Task: estimate the PBE result for the (1 1 0) facet of tetragonal RuIrGaAl [P4mm, tetragonal] (6.3 Å slab).
Answer: electron work function 4.91 eV

Q: What does PBE+D3(BJ) give for a neutral Al vacancy (site 4 of 5) in Al5N2PAs2 [R3m] (30-atom cell)?
A: The calculated HOMO-LUMO gap is 0.000 eV.

Q: What does r2SCAN give for Sn substituting for Al (site 2 of 3) in TiNbAl6 [Cmmm] (4.17% Sn)?
A: The DOS within ~0.4 eV of EF is 0.277 states/eV per atom.

Q: What does PBE give for the (1 0 0) facet of tetragonal In3P2As [I-4m2, tetragonal] (8.5 Å slab)?
A: The mean distance to the closest neighbouring atom is 2.575 angstrom, the vertical distance between the film's topmost and bottommost nuclei is 6.987 angstrom and the smallest interatomic separation is 2.545 angstrom.

Task: estimate the SevenNet-l3i5 (machine-learned potential) result for orthorhombic Pb4HfZrSn2O12 [Amm2, orthorhombic].
Answer: formation energy per atom -1.94 eV atom⁻¹

Q: What does r2SCAN+rVV10 give for the (11-20) facet of trigonal MoSiC2 [P3m1, trigonal] (7.7 Å slab)?
A: The DOS within ~0.2 eV of EF is 0.455 states/eV per atom.

Task: estimate the PBE+D3 result for the (100) surface of GeSiO4 [Cmmm] (6.1 Å film).
Answer: surface formation energy 1.25 J m⁻²

Q: What does PBEsol give for the (0 1 0) facet of monoclinic Hf2ZrWC4 [C2/m, monoclinic] (4.8 Å slab)?
A: The calculated band gap is 0.00 eV.

Task: estimate the PBE+D3(BJ) result for a sheet of CeLaTe6 [Amm2] (1 layer).
Answer: maximum local spin moment 0.469 Bohr magnetons

Q: What does r2SCAN give for a neutral vacant indium site in antiperovskite La3InN (40-atom host supercell, chemical potentials taken from the elemental phases)?
A: The formation energy is 3.83 eV.

Task: estimate the PBE result for the (101) surface of L10 NiPt [P4/mmm] (13.0 Å film).
Answer: magnetic moment per atom 0.55 μB per atom

Task: estimate the PBEsol result for the (0 0 1) facet of monoclinic BaLa2ZrO6 [P21/c, monoclinic] (9.0 Å slab).
Answer: mean distance to the closest neighbouring atom 2.131 angstrom, vertical distance between the film's topmost and bottommost nuclei 7.545 angstrom and smallest interatomic separation 1.977 angstrom